* MgBeSi2N4(010) surface in Pc: r²SCAN (remark: on (010), C next to Mg, H to N) energy of CH4's fragments side by side in r2SCAN -0.60 eV
* Pd3Pb3Bi4 in Fmmm, (001) surface: r2SCAN+rVV10 surface energy 0.54 J/m²
* EuBi11O11(SO3)6F in P1: HSEsol computed band gap 0.95 eV
* W2Fe2GaSb in I-42d: r2SCAN+rVV10 density 11.97 g/cm³, energy above competing phases 282 meV/atom, cohesive energy 5.21 eV/atom
* CsIrGa4Sb2 in P4/mmm, face: (0 0 1): r2SCAN, with faces that a learned potential relaxed and DFT didn't formation energy of a 5 nm particle, from slabs that a learned potential relaxed and DFT didn't -0.265 eV per atom
* BaSc4Ir3Zn in P4/nmm: GGA-PBEsol formation energy -0.71 eV per atom
* Y5Nb2O12 in C2/m: HSE computed least direct gap 1.73 eV, computed band gap with spin-orbit coupling 1.73 eV
* Ce3(PO4)4(110) surface in P-1, on: anion: r2SCAN+U adsorption energy of H on an anion -1.83 eV
* Tl2Mg11Cd4Te16 in Cm: r²SCAN volume 34.4 Å³ per atom
* AlAsS4 in P-42c: r²SCAN volume 26.6 Å³ per atom
* W3MoS8 in P-6m2, interstitial H atom (H_i): the study of a defect (r2SCAN+rVV10, against HSE06's band edges) defect's formation energy in mid-gap, under the growth that favours it 2.13 eV
* NaAlSe2 in Cc: r²SCAN binding energy of a hydrogen-like donor 33.39 meV, orbital radius of a hydrogen-like donor 19.2 Å, static permittivity that screens a point charge 11.5
* AuTaS3 in Cmcm: r²SCAN shear modulus 49 GPa, Young's modulus 126 GPa
* Ba2CuP in P63/mmc: r2SCAN+rVV10 bulk modulus 15 GPa
* Sc2Rh3Al9(310) surface in C2/c: r²SCAN surface energy 1.99 J/m²
* tribarium diarsenate (Ba3(AsO4)2) in R-3m: r2SCAN's harmonic phonons, and in part a learned potential's expansion of a structure that it relaxed and DFT didn't zero-point shift of the gap, with r2SCAN's phonons -666 meV, shift of the gap at 300 K from the static crystal's, with r2SCAN's phonons -1073 meV, change of the gap with temperature near 300 K, with r2SCAN's phonons -2.043 meV/K
* Ni24Ru3OsZn4 in Pm-3m, interstitial H atom (H_i): r²SCAN binding energy of one added H atom -0.09 eV, volume that one added H atom takes up 0.0 Å³, change of the cell's net moment with one H atom added -1.85 μB, net moment lost on adding one H atom 1.85 μB
* ZrAg6Al2 in I4/mmm: GGA-PBEsol volume 16.9 Å³ per atom
* KSnOF3 in Pnma: an optimally tuned hybrid with spin-orbit coupling computed band gap 6.73 eV
* Co3SeS5 in P21: the study of a magnetic slab (r2SCAN) rise of the most magnetic element's moment at the face -0.04 μB
* Tl4SrTe3 in I4/mcm: r2SCAN+rVV10 net magnetic moment 0.00 μB per atom
* Al2AsP(112) surface in P-4m2: r²SCAN ionization potential 5.76 eV
* tricalcium tellurate (Ca3TeO6) in P21/c, (112) face: r²SCAN surface energy 1.34 J/m²
* LiTl11Sr12Br24Cl12 in Cm: r2SCAN+rVV10 density 4.75 g/cm³, energy above competing phases 59 meV/atom, cohesive energy 3.68 eV/atom
* gamma′-V2O5 in Pnma: r²SCAN formation energy -2.44 eV per atom [experimental value: V2O5 (Pmmn): formation enthalpy = -1552 kJ/mol, or -2.298 eV/atom (298 K)]
* Ni48Si16C in Fm-3m, no spin: r²SCAN volume 10.4 Å³ per atom
* anti-CdCl2-type dicesium oxide: r2SCAN+rVV10 density 4.89 g/cm³, energy above competing phases -151 meV/atom, cohesive energy 2.66 eV/atom [experimental value: density = 4.69 g/cm³ (CdCl2 type, pycnometric), cohesive energy = 2.4995 eV per atom (hexagonal, 0 K)]
* Ti15Sn4WO40 in P1: r2SCANh computed band gap 1.05 eV
* CuTiTaO5 in Pnma: r²SCAN bulk modulus 114 GPa
* Mg4CdTe5 in P63/mmc, (10-110) surface: r2SCAN+rVV10 (remark: about 0.3 eV more on a face of like energy) semilocal electron affinity 4.19 eV, semilocal ionisation energy 5.05 eV
* BaCuGa(201) surface in P213: r²SCAN surface energy 0.76 J/m²
* Cu3Mn2TaO6 in C2/m: HSE largest atomic moment 4.28 μB, magnetisation 0.00 T, lead of parallel spins over the best other order -15 meV per magnetic atom